| compound | space group | theory | copper site moment [μB] | vanadium site moment [μB] |
|---|---|---|---|---|
| copper vanadium chloride (CuVCl4) | P2/m | r2SCAN+U+rVV10 | -0.37 | 2.19 |